RPBE run on single W adatom on Mo(110) with 0.25 ML Ru substituted into the top layer (remark: not checked against measurements; the added element's arrangement is assumed) finished: minimum activation energy for surface diffusion by hopping = 1.082 eV, activation energy for adatom exchange with a surface atom = 1.684 eV
r2SCAN+rVV10 run on SiI4 on clean monoclinic HfO2(-111), adsorbed as the whole molecule, 0.76 per square nanometre (remark: at best metastable, as a reacted form is lower in r2SCAN+rVV10) finished: shortest I_ads–Hf_surf bond distance = 3.34 Å, maximum change in I–Si bond length upon adsorption = 0.025 Å
r2SCAN on r2SCAN+rVV10 geometries run on fluorinated anatase TiO2(101) surface holding 5.2 bridging and 5.2 terminal F per nm², O atom (bonded to H and C, and to Ti of the surface; donating an H bond to F) of intact adsorbed acetylacetone (enol), θ = 0.86 nm⁻² (remark: a bond of the surface opens) finished: Bader atomic charge q(O) in the electronic ground state = -1.25 e, QTAIM charge of O in the presence of the core hole, including the hole's charge = -0.79 e, Bader electrons gained by the adsorbate upon core-hole creation (overestimates the charge transfer) = 0.16
r2SCAN-D4/SMD//B3LYP-D4 run on the aqueous cleavage of the Ge-Cl bond of Ge(OH)3-Cl by HCl, 3 further explicit waters, etchant at 1 mol/L, its parts already together, associative path (remark: this method missed its lab check) finished: G_rel of the reactant complex (RC) at 25 °C, with the infinitely separated reactants set to zero = 11.8 kJ/mol, Gibbs energy of the addition intermediate at 25 °C measured from the isolated reactants = 20.2 kJ/mol, free energy of the product complex with respect to the isolated reactants at 25 °C = 10.8 kJ/mol